Crystal; Space group; Theory; Phonon cutoff frequency [cm⁻¹]; Phonon band center [cm⁻¹]; First-moment Debye temperature [K]; Widest gap in the phonon density of states [cm⁻¹]; Phonon zero-point energy E_ZP [meV/atom]; Heat capacity per unit mass at constant volume and 298 K [kJ/(kg K)]
tetragonal NH4AlF4; No. 135; r2SCAN+rVV10; 3362; 949; 1820; 1429; 176.5; 1.13